Calculated properties

pristine rhodium (111) substrate, surface Rh atom (bonded to H and 9 Rh, and to C of the adsorbate; level with the adsorbate-free surface's top heavy atom) beside reacted SiMe3Cl (split into C2H6Si (on Rh), CH3 (on Rh) and Cl (on Rh)), θ = 1.01 nm⁻² / r²SCAN+rVV10 (remark: other products may be lower) / internuclear distance of the rhodium-hydrogen bond: 1.83 angstrom / Rh-Rh bond length (min): 2.62 angstrom / longest Rh-Rh bond distance: 2.75 angstrom / r(Rh_surf–C_ads): 2.31 angstrom